DFT results

compound; symmetry; system; functional; remark; result
ordered Mg2PtIn0.5Al0.5 (11-20); P-6m2; d_slab = 6.7 Å; HSEsol; -; calculated E_gap 0.00 eV
D022 TaPd3; I4/mmm; Sc substituting for Pd (site 1 of 2), 1 in 27; r2SCAN; -; substitution energy 0.73 eV
NiPdCo3Fe5 (1 1 0); P4mm; d_slab = 7.6 Å; vdW-DF; -; work function 4.48 eV
ScY12La3; P4/mmm; neutral Sc_La defect (site 2 of 2), 32 atoms/cell; HSEsol; -; mean density of states in a window of roughly ±0.4 eV centred on E_F 1.392 states/eV per atom
Al4InZn3Sr2; P-4m2; neutral Sr_Al defect (site 1 of 3), 30 atoms/cell; r2SCAN; -; mean density of states in a window of roughly ±0.4 eV centred on E_F 0.342 states/eV per atom
Ni2CuGe4; R-3m; (10-11) surface, 9.8 Å film; r2SCAN; -; work function 4.76 eV
ordered RuGe0.5Si0.5; P2_1; -; LDA; doubtful: it includes the strain energy of another functional's geometry; formation energy -0.47 eV atom⁻¹
Y2CI2; P-3m1; sheet, 2L; HSE06+D3; -; ionization potential 5.61 eV
PdK2Se2; Cmc2_1; -; MACE-MPA-0 (machine-learned potential); -; B_0 25 GPa
ordered Rb0.5Na0.5TaO3; P4/mmm; neutral H_i defect, 30-site supercell, all Δμ = 0 relative to the elemental phases; r2SCAN; -; formation energy E_f 1.13 eV
Hg2Cd10SbSe11; R3; -; r2SCAN; -; "a-axis lattice constant 7.526 Å; length of lattice vector c 43.19 Å"
InAg2Au; P-3m1; -; r2SCAN; -; atomic volume 18.9 Å^3/atom
Pt3Hf2Se5Te5; Cm; As_Se defect (site 1 of 5), 1 of 10 replaced; LDA; -; mean density of states in a window of roughly ±0.4 eV centred on E_F 0.215 states/eV per atom
AuCaAs; P6_3mc; neutral V_Au defect, 24-site supercell, all Δμ = 0 relative to the elemental phases; PET-OMAD-S (machine-learned potential); -; formation energy E_f 0.54 eV
MgCrF6; P312; (11-20) surface, 7.2 Å film; HSE06; -; calculated E_gap 0.58 eV
Sn4Pt3MnBa2; P-4m2; neutral V_Sn defect (site 1 of 3), 30 atoms/cell; r2SCAN; -; "mean density of states in a window of roughly ±0.4 eV centred on E_F 0.557 states/eV per atom; spin polarisation in the vicinity of the Fermi level 0.37 %; total spin moment per cell 11.71 Bohr magnetons; highest spin moment of any atom 4.182 Bohr magnetons"